{"compound": "tetragonal NiTa", "space_group": "P4/mmm, tetragonal", "method": "WC", "atomic volume [Å3/atom]": 13.8}
{"compound": "cubic Pt3NiSi8", "space_group": "Pm-3m, cubic", "method": "MS-B86bl", "atomic volume [Å3/atom]": 15.3}
{"compound": "trigonal CSi5", "space_group": "P3m1, trigonal", "method": "DFT-PBEsol", "E_form [eV per atom]": 0.27}
{"compound": "tetragonal ZnNiCo2N", "space_group": "P4/mmm, tetragonal", "method": "PET-OMat-S (machine-learned potential)", "atomic volume [Å3/atom]": 10.5}
{"compound": "CuAgIn4", "space_group": "P4/mmm", "system": "on the lattice of AuAgIn4", "method": "DFT-r2SCAN", "remark": "without LO-TO splitting", "top zone-centre optical mode [cm-1]": 139}
{"compound": "rhombohedral TlLi2AsI6", "space_group": "R-3, rhombohedral", "method": "AK13", "calculated E_gap [eV]": 2.38}
{"compound": "MgZr2Au3", "space_group": "P4/mmm", "method": "DFT-r2SCAN", "E_form [eV per atom]": -0.57}
{"compound": "B3PAsSb", "space_group": "P3m1", "system": "at 2 GPa", "method": "N12", "atomic volume [Å3/atom]": 13.9}
{"compound": "WMoSn", "space_group": "I4/mmm", "system": "at 3 GPa", "method": "OFR2", "atomic volume [Å3/atom]": 18.2}
{"compound": "monoclinic SrBa5O2Se4", "space_group": "C2/m, monoclinic", "method": "BEEF-vdW", "E_form [eV per atom]": -2.23}
{"compound": "tetragonal Pd2Pt2Co", "space_group": "I4mm, tetragonal", "system": "on the lattice of CoPt2Ni2", "method": "rev-vdW-DF2", "DOS within ~0.2 eV of EF [states/eV per atom]": 1.298, "spin polarization near the Fermi level [%]": -8.91, "largest local magnetic moment (spin contribution) [μ_B]": 1.676}
{"compound": "trigonal TiHf2GeC4", "space_group": "P3m1, trigonal", "method": "SCAN+rVV10", "hole effective mass (harmonic mean over directions) [m_0]": 1.272}
{"compound": "tetragonal LaKF4", "space_group": "P4/mmm, tetragonal", "system": "on the lattice of RbLaF4", "method": "WC", "calculated E_gap [eV]": 6.19}
{"compound": "Hf2SnSb3", "space_group": "P-4m2", "method": "DFT (LDA)", "DOS within ~0.4 eV of EF [states/eV per atom]": 0.368}
{"compound": "monoclinic HgCu2GeTe2SSe", "space_group": "Cm, monoclinic", "method": "DFT (LDA)", "remark": "doubtful: it includes the strain energy of another functional's geometry", "enthalpy of mixing ΔH_mix from the Cm end members Cu2HgGeS3Se and Cu2HgGeTe3Se [meV per atom]": 26.16}
{"compound": "tetragonal AlCu3", "space_group": "I4/mmm, tetragonal", "method": "DFT-PBEsol", "atomic volume [Å3/atom]": 12.0}